First-principles data

Task: estimate the r2SCAN+rVV10 result for a 4-atom silver cluster on oxygen-covered Mo(110) (1/2 monolayer, three-fold hollows, 2×1) (lowest-energy non-flat-lying structure).
Answer: shortest Ag-Ag distance in the cluster 2.65 Å, nearest-neighbour distance to surface Mo 2.80 Å, net atomic charge summed over the cluster, Bader method -0.11 e, Hirshfeld net spin population N↑ − N↓ of the cluster 0.0 Bohr magnetons and metal–support adhesion energy of the whole cluster, with the free cluster held in its adsorbed shape (positive if bound) 5.18 eV

Task: estimate the DFT (PBEsol) result for the Ni interstitial in cubic MgO (#225) (lowest-energy structure on the migration pathway) (remark: a rival form or path lies close; not checked against measurements).
Answer: ΔV_rel (q = +2, E_F = E_V) 23.7 Å3 and V_rel (q = +2, E_F = CBM) 43.3 Å3

Task: estimate the binary-encounter-Bethe (BEB) theory on Hartree-Fock orbitals with an ωB97M-V threshold result for gaseous Sb(NH2)2 (name: diamidoantimony) (remark: this method missed its lab check).
Answer: peak electron-impact total ionization cross section (TICS) 9.83 Å²

Q: What does transition-state theory on RPBE with r2SCAN+rVV10's prefactor give for an individual cobalt adatom on a two-monolayer pseudomorphic ruthenium film on Ir(111) (remark: not checked against measurements; the added element's arrangement is assumed)?
A: The hop frequency per pathway in the easiest direction at 25 °C is 5.4e+07 s⁻¹, the hop frequency per pathway in the easiest direction at 100 °C is 4.9e+08 s⁻¹, the hop frequency per pathway in the easiest direction at 250 °C is 6.1e+09 s⁻¹ and the hop frequency per pathway in the easiest direction at 400 °C is 2.5e+10 s⁻¹.

Q: What does r2SCAN+rVV10 give for a C atom (in a molecule with no bond to the surface; bonded to 2 C and Si) of intact adsorbed SiPh(OMe)3 on (101) face of alpha-cristobalite SiO2 with 2.4 O-bound trimethylsilyl groups and 2.4 OH groups per square nanometre (coverage 0.61 × 10¹⁴ cm⁻²) (remark: one of several forms of this termination)?
A: The carbon–carbon bond length is 1.40 Å, the interatomic distance between bonded C and Si atoms is 1.85 Å and the vertical distance above the highest heavy atom of the adsorbate-free surface is 1.9 Å.

Q: What does r2SCAN on HSE06 geometries give for a Si–N defect pair (Si(C)–N(C)) in 4H-SiC (#186) (4H polytype, charge 0, spin 1/2, on the hexagonal site of C and the quasi-cubic site of C, about Cs symmetry, nucleus: C with 4 Si at 1.87 to 1.91 Å, 3.53 Å from the atom with the most spin, mean of 2 alike) (remark: this charge is never the stable one)?
A: The site spin magnetisation (Voronoi-cell integration) is 0.004 electrons.

Q: What does LAK on r2SCAN geometries give for a Zn atom (bonded to 4 O; 2.35 Å from the defect) at interstitial H (charge +1; as a hydroxyl; nearest metals Zn at 2.4 Å, Ga at 2.4 Å, In at 2.6 Å, In at 2.6 Å and In at 2.7 Å) in amorphous In-Ga-Zn-O (In:Ga:Zn = 1:2:1) (remark: such values missed their lab check; a learned potential made the glass)?
A: The ⁶⁷Zn NQCC (C_Q) is 25.3 MHz.

Q: What does r2SCAN ΔSCF on HSE06+D3(BJ) geometries give for an O atom (bonded to 1 O at 1.46 Å and 3 Hf at 2.09 to 2.29 Å; 1.5 Å from the defect's centre; 2.4 Å into the amorphous HfO2 from the interface) at an O dangling bond (backed by three Hf) (charge +1; 1.5 Å into the amorphous HfO2 from the interface) in a stack of amorphous HfO2 on single-layer MoS2 (remark: atoms' shifts narrowly missed their lab check; one small model of the interface; the defect has rebonded away from its first site)?
A: The O 1s chemical shift from the average binding energy in the bulk-like region of the amorphous HfO2 in the absence of the defect is 2.81 eV.

Task: estimate the rev-vdW-DF2 on r2SCAN+rVV10 geometries result for the reaction Si-CH3 + HBr → Si-Br + CH4 of one molecule with one Si-CH3 bond in porous organosilicate glass (SiCOH) with a CH3:Si ratio of 2:3 (Si27C18O45H54 model) (site selected for a low-lying product state, Si–C distance 1.84 Å, first shell of 3 O and 1 C for the attacked Si, 3 H and 1 Si for the leaving C, Si–C–neighbor angles 110°, 111°, 111°) (remark: not checked against measurements; the glass is a bond-switching model).
Answer: relative energy ΔE of the reactant complex (free gas + empty glass = 0) -0.22 eV

Task: estimate the r2SCAN ΔSCF result for a Zn atom (neighbours O at 1.97, 1.99 and 2.03 Å; H at 1.54 Å; nearest metal Zn at 2.97 Å; 1.54 Å from the defect) at an O vacancy with one H 2.6 Å away (charge -1; as H on metal; the missing O was bonded to 2 In and 2 Zn; the metals nearest to the vacant site are In at 1.6 Å, In at 1.9 Å, Zn at 2.6 Å, Zn at 2.7 Å and Zn at 2.9 Å) in amorphous In-Ga-Zn oxide (In:Ga:Zn = 5:1:6) (remark: not checked against measurements; a learned potential made the glass; it may ionize in a larger cell; metals trap two of the electrons, and in HSE06 such forms are almost never as stable as charge +1; without the cell's charged background, about 0.2 eV higher per unit of positive charge).
Answer: E_B(Zn 2p) − ⟨E_B(Zn 2p, defect-free film)⟩ 0.14 eV

Task: estimate the PBEsol on HSE06 geometries result for Cd on Ga's site next to interstitial Ga in wurtzite GaN (P63mc) (charge +1, spin 1/2, about Cs symmetry, nucleus: N with 5 Ga at 2.00 to 2.17 Å, 2.02 Å from the atom with the most spin, mean of 2 alike) (remark: this charge is never the stable one).
Answer: ¹⁴N isotropic hyperfine coupling constant 36.3 MHz, axial part b of the ¹⁴N hyperfine interaction (A∥ = a_iso + 2b) 2.47 MHz, C_Q(¹⁴N) 0.70 MHz and site spin magnetisation (Voronoi-cell integration) 0.059 electrons

Task: estimate the r2SCAN ΔSCF on r2SCAN+rVV10 geometries result for an F atom (bonded to Ta; F-Ta 1.83 Å) of intact adsorbed TaF5 on adsorbate-free Si(100) with buckled Si-Si dimers in a p(2×2) arrangement (coverage 0.85 × 10¹⁴ cm⁻²) (remark: not checked against measurements; partly dissociated, with a bond stretched by over 18%).
Answer: initial-state effect on the fluorine 1s binding-energy shift with respect to F bound to Ta in gas-phase TaF5, an average over 5 such atoms 0.44 eV

Task: estimate the RPBE//rev-vdW-DF2 result for the elementary step CHCC(ad) → CH(ad) + C2(ad) on ε-TaN(10-11) terminated by N atoms (remark: not checked against measurements).
Answer: reaction energy relative to isolated adsorbed species, without coadsorbate interactions -0.65 eV

Task: estimate the r2SCAN with a full core hole result for an O atom (neighbours Ga at 1.84 Å (which has 4 O), Zn at 2.01 Å (4 O), In at 2.05 Å (5 O)) in amorphous In-Ga-Zn-O (In:Ga:Zn = 1:3:2) (quenched, defect-free, sample ID 5, 1 eV broadening applied, energy calibrant: measured ZnO peak) (remark: not checked against measurements; a learned potential made the glass).
Answer: O K-edge absorption cross section at the 1st of 2 peaks 1.14 Mb and peak absorption cross section at the oxygen K edge (2nd peak out of 2) 0.38 Mb

Q: What does hybrid DFT (HSE06) give for Ca at the Ta position in orthorhombic Ta3N5 (4c Wyckoff site, 6 N neighbors, mean distance 2.08 Å) (remark: this charge state isn't settled)?
A: The closest calcium–nitrogen distance, charge state +1 is 2.34 Å, the calcium displacement from the lattice site in the +1 charge state is 0.31 Å, the closest calcium–nitrogen distance, charge state -3 is 2.20 Å and the calcium displacement from the lattice site in the -3 charge state is 0.01 Å.

Q: What does B3LYP-D4/C-PCM give for the third transition state in the aqueous cleavage of the Si-O bond of Si(OSiH3)2(OH)-OH (a cluster model of SiO2) by HO2⁻ (keeping its O-O bond) (3 further explicit waters, etchant at 1 mol/L, associative path; at this point: Si-O breaks)?
A: The silicon–oxygen separation along the bond to the leaving group is 2.190 Å and the imag. freq. (abs. value) is 102 cm^-1.